r2SCAN with HSE06 band edges gives VB on InAlAs2(001) (remark: this method failed its lab check) an n-type Schottky barrier height of 0.62 eV and a p-type Schottky barrier height of 0.74 eV. r2SCAN+rVV10 with HSE06 band edges gives Cc Cu2SnS3(010) on F-43m AlAs(100) a valence band offset of Cu2SnS3 with respect to AlAs of 0.47 eV and a conduction band offset of Cu2SnS3 with respect to AlAs of -0.91 eV.